First-principles data

formula	space group	theory	electron effective mass [m0]
ordered RbAgSe0.5S0.5	Amm2	r2SCAN+rVV10	0.52
Sn2Se3S	R-3m	r2SCAN+rVV10	0.37